Calculated properties

Crystal & Space group & System & Theory & Remark & Result & measured \\
\hline
tetragonal ZrSn3O8 & I-42m, tetragonal & - & HSE12 & doubtful: it includes the strain energy of another functional's geometry & E_mix (ref. ZrO2 and SnO2, both P42/nmc) -7.258 meV atom⁻¹ & - \\
trigonal RbKSn2Bi2 & P3m1, trigonal & neutral Sn monovacancy (V_Sn) (site 1 of 2), calculated in a cell of 24 atoms & DFT (r2SCAN) & - & mean radial shift ⟨Δr⟩ of the defect's first neighbours (negative if inward) -0.153 Å; largest displacement magnitude among host-lattice atoms 0.157 Å & - \\
ScInAl & P-6m2 & (11-20) surface, 7.0 Å film & WC & - & theoretical VBM–CBM gap 0.00 eV & - \\
Cs3GeF7 & P4/mbm & Ga substituting for Ge, 1 in 4 & DFT-PBEsol & - & total spin moment per cell 1 μ_B; largest local magnetic moment (spin contribution) 0.199 μ_B & - \\
AlPSe3 & R3 & - & DFT (LDA) & - & hole effective mass (harmonic mean over directions) 0.523 m0 & - \\
ScHf5N6 & C2/m & neutral Sc-on-Hf antisite (site 2 of 3), 36-atom cell, from the pure elements & DFT-PBEsol & - & defect formation energy -0.79 eV & - \\
Y2Pt9Sb & P4/mmm & Ti substituting for Y, 1 in 4 & r2SCAN+SOC & - & electronic density of states near the Fermi level (within about 0.4 eV) 0.433 states/eV per atom & - \\
CrAl2 & - & film with its surfaces parallel to the (001) planes, ca. 12 Å thick & HSEsol & - & electronic density of states near the Fermi level (within about 0.2 eV) 0.363 states/eV per atom; spin polarisation near the Fermi level -13.86 %; largest local magnetic moment (spin contribution) 3.631 μ_B & - \\
YSi2 & P6/mmm & Li substituting for Si, 6.25% Li & hybrid DFT (HSE06) & - & electronic density of states near the Fermi level (within about 0.4 eV) 0.401 states/eV per atom & - \\
BaCdOS & P63mc & (11-20) surface, 10.4 Å film & SevenNet-0 (machine-learned potential) & - & surface formation energy 0.44 J m⁻² & - \\
tetragonal Ti3Au5 & P4/mmm, tetragonal & - & GAM & - & theoretical VBM–CBM gap 0.00 eV & - \\
orthorhombic RuCo3Cu4Au & Imm2, orthorhombic & - & PET-OMat-S (machine-learned potential) & doubtful: the cell and its end members may not have kept one structure & E_mix (ref. RuCu4Au4 and RuCo4Cu4, both I4/mmm) 34.26 meV atom⁻¹ & - \\
tetragonal Mo6PtNi & P4/mmm, tetragonal & neutral Mo on the Pt site (Mo_Pt), calculated in a cell of 32 atoms & hybrid DFT (HSE06) & - & electronic density of states near the Fermi level (within about 0.4 eV) 0.703 states/eV per atom & - \\
D0c Pt3Al & - & Fe-on-Al substitution (Fe_Al), 1 of 8 replaced & DFT-PBEsol & doubtful & total spin moment per cell 4.74 μ_B & - \\
γ-TiAl & P4/mmm & Sc substituting for Al, 1 in 16 & OFR2 & - & electronic density of states near the Fermi level (within about 0.4 eV) 0.926 states/eV per atom & - \\
(100) orthorhombic ZnInNO surface & Pca21, orthorhombic & slab thickness = 14.7 Å & DFT (r2SCAN) & - & VBM depth below vacuum 5.51 eV & - \\
orthorhombic In2Ga3As4Sb & F222, orthorhombic & - & hybrid DFT (HSE06) & - & theoretical widest gap in the density of states around EF 0.406 eV; theoretical E_LUMO − E_HOMO 0.406 eV & - \\
trigonal Ta3Nb2CrC6 & P3m1, trigonal & neutral Cr on the Ta site (Cr_Ta) (site 2 of 3), 48-atom cell, chemical potentials of the pure elements & DFT-PBEsol & - & defect formation energy 1.96 eV & - \\
TiNb3 & Fm-3m & Zr substituting for Ti, 1 in 8 & DFT (r2SCAN) & - & electronic density of states near the Fermi level (within about 0.4 eV) 1.577 states/eV per atom & - \\
BaGdO2 & R-3m & (11-20) surface, 7.1 Å film & SevenNet-l3i5 (machine-learned potential) & - & surface formation energy 0.49 J m⁻² & - \\
CuNiCo6Al4 & I4/mmm & - & DFT (r2SCAN) & doubtful & bulk modulus K 172 GPa & - \\
orthorhombic LaRhGe2 & Cmcm, orthorhombic & - & hybrid DFT (HSE06) & - & electronic density of states near the Fermi level (within about 0.4 eV) 0.400 states/eV per atom & - \\
rhombohedral NaAlPb2O6 & R3, rhombohedral & - & DFT-PBEsol & - & unit-cell edge length a 5.419 Å; lattice parameter c 14.51 Å; crystallographic density Dx 7.566 g/cm³; mean nearest-neighbor separation 2.005 Å; average distance d_avg from Pb to the 6 nearest atoms 2.212 Å & - \\
(001) monoclinic MgSe2 surface & C2/m, monoclinic & slab thickness = 9.7 Å & DFT-PBEsol & - & theoretical VBM–CBM gap 1.30 eV & - \\
(010) orthorhombic VPd6Cu5 surface & Cmmm, orthorhombic & slab thickness = 17.5 Å & DFT (r2SCAN) & - & E_vac − EF 4.64 eV & - \\
In2Ga6Se7S & - & I substituting for Se (site 1 of 7) in a sheet, 1 in 14 & DFT-PBEsol & doubtful & E_vac − EF 4.31 eV & - \\
tetragonal hafnium dioxide & - & Fe-on-Hf substitution (Fe_Hf), dopant: Fe, 6.25% & hybrid DFT (HSE06) & - & unit-cell edge length a 3.578 Å; lattice parameter c 5.236 Å; ⟨dNN⟩ (dopant site, 4-fold coordination) 1.796 Å; relative variation of the volume per atom 1.072 % & - \\
Hf2Zr4Si3 & Amm2 & - & DFT-PBEsol & - & longitudinal wave velocity of the polycrystalline aggregate 5.598 km s⁻¹; isotropic aggregate VS 3.200 km s⁻¹; elastic Debye temperature θD 396.9 K & - \\
CsKRhF6 & P3m1 & - & DFT (r2SCAN) & - & E_form -2.45 eV/atom & - \\
monoclinic Si2AsNO & P21, monoclinic & - & LAK & - & optical absorption threshold at 10 per micron 3.576 eV; power reflection coefficient at 589 nm 17.99 %; refractive index at 589 nm 2.473; extinction coefficient k at 589 nm 0.000; refractive index at 193 nm 2.257; extinction coefficient k at 193 nm 1.584 & - \\
pyrite-type palladium diselenide & - & Sn-on-Pd substitution (Sn_Pd), 1 of 8 replaced & hybrid DFT (HSE06) & - & electronic density of states near the Fermi level (within about 0.4 eV) 0.456 states/eV per atom & - \\
(11-20) rhombohedral molybdenum hemicarbide surface & R-3m, rhombohedral & slab thickness = 5.9 Å & hybrid DFT (HSE06) & - & E_vac − EF 3.98 eV & Mo2C (phase not stated): work function = 4.74 eV \\